Computed values

Si on C's site near the interface of nitrided SiO2 on the polar faces of 4H-SiC, 5.8 Å into the 4H-SiC from interface 2, the C face, (000-1), of 4H-SiC against nitrided SiO2, at a site bonded to 4 Si / HSE (remark: one site in one model; this method missed its lab check) / vertical level above valence band of 4H-SiC (charge +1 to 0): 0.71 eV / relaxation energy after the vertical transition (charge +1 to 0): 0.38 eV / vertical level above valence band of 4H-SiC (charge 0 to +1): 0.03 eV / relaxation energy after the vertical transition (charge 0 to +1): 0.30 eV / mass-weighted displacement ΔQ between the charge states (+1/0): 0.9 amu^½ Å